Simulation summary

## a-Al2O3 slab with 7.2 surface OH per nm², reaction O-H* + PCl3 → O-PCl2* + HCl, 1.11 nm² cell, gas at 10 Pa
transition-state theory on rev-vdW-DF2//r2SCAN+rVV10 results
remark: this method missed its lab check on sticking probabilities; a lower path may exist; one patch of a glass that a learned potential made; other bonds change too; the slab has a lower form
log10 of the rate constant of the reverse reaction in s⁻¹ at 250 °C: -4.6
log10 of the reaction probability at 250 °C: -7.3

## clean Ru(0001), reaction Ru(chd)(CO)3 → Ru(chd)(CO)2* + CO* (Ru(chd)(CO)3 = tricarbonyl(1,3-cyclohexadiene)ruthenium) at a full inhibitor layer of butanethiol (bound by BuSH → C4H9S* + ½ H2; 5.7 per nm²), 1.57 nm² cell, gas at 10 Pa
transition-state theory on rev-vdW-DF2//r2SCAN+rVV10 results
remark: not checked against measurements; a spectator ligand has slipped on or left its metal; from a constrained structure, not a true saddle; the inhibitors move aside, over an unknown barrier; the top may be a constrained point on the way into the layer; with estimated vibrations
log10 of the rate constant of the reverse reaction in s⁻¹ at 250 °C: -8.0

## clean W(110), reaction HfCp(NMe2)3 → C11H22HfN3* + H* (by C-H scission; HfCp(NMe2)3 = (cyclopentadienyl)tris(dimethylamido)hafnium) at a full inhibitor layer of ethanethiol (bound by EtSH → C2H5S* + ½ H2; 6.1 per nm²), less one molecule per cell,, 1.48 nm² cell, gas at 10 Pa
transition-state theory on rev-vdW-DF2//r2SCAN+rVV10 results
remark: not checked against measurements; a product has no bond to the surface, and might desorb; with estimated vibrations
log10 of the rate constant of the reverse reaction in s⁻¹ at 250 °C: 8.5

## clean Cu(111), reaction [C5H7O2]* + HfCpCl3 → Cl* + [C5H7O2]Hf(C5H5)Cl2* (HfCpCl3 = trichloro(cyclopentadienyl)hafnium) at a full inhibitor layer of acetylacetone (enol) (bound by Hacac → C5H7O2* + ½ H2; 2.7 per nm²), 1.48 nm² cell, gas at 10 Pa
transition-state theory on optB88-vdW//r2SCAN+rVV10 results
remark: not checked against measurements; a product has no bond to the surface, and might desorb; from a constrained structure, not a true saddle; the top may be a constrained point on the way into the layer; with estimated vibrations
log10 of the rate constant of the reverse reaction in s⁻¹ at 250 °C: -7.5